Computed values

When Ir_In in InP is calculated with DD-RSH-CAM, the distance from the Ir atom to its nearest neighbour, P (charge -1) is 2.28 Å and the displacement of the Ir atom from the lattice site (charge -1) is 0.13 Å.